TeAsI (P3m1) was studied in PET-MAD-S 1.6+D3(BJ) (machine-learned potential), where its bulk modulus K equals 23 GPa.

Zn5Ag (Cmmm) (+2.4% biaxial strain in the (001) plane) was studied in r2SCAN, where its average volume per atom equals 14.8 Å³/atom.

TlRb4H5 (R-3m) was studied in r2SCAN, where its formation energy equals -0.11 eV/atom.

Within AM05, InSb (P6_3/mmc) (on the lattice of InAs) is found to have a density of electronic states g(E) within roughly 0.2 eV on either side of the Fermi level of 0.362 states/eV per atom and an average electron speed at the Fermi level of 9.708 10⁵ m/s.